Simulation summary

an extra Ag atom in amorphous Ta2N (relaxed from the largest voids, mean over sites) was studied in r2SCAN (remark: this method missed its lab check; a learned potential made the glass; other atoms move most in some hops; single hops understate the barrier to diffusion), where its migration barrier of the lowest-energy single hop, relative to its starting site equals 2.04 eV and its E_sol(TS) of the lowest-barrier hop, ref. bulk Ag equals 3.25 eV.